DFT (LDA) run on monoclinic ordered Cu₂SiSe₀.₅S₂.₅ (Cm) (remark: doubtful: it includes the strain energy of another functional's geometry) finished: energy of mixing from Cu2SiS3 and Cu2SiSe3 in the Cmc21 structure = 0.445 meV/atom